the reaction SiH3CH3* → CH3* + SiH3* on Ni/Si-terminated NiSi(111) precovered with 1.9 Me-amd per nm², 1.54 nm² cell, Me-amd: N,N'-dimethylacetamidinate; RPBE//rev-vdW-DF2 (remark: not checked against measurements; the layer rearranges into a higher form than its reference, and a lower one may exist; the search may have missed a lower arrangement of the layer); reaction energy (each species adsorbed separately): -1.67 eV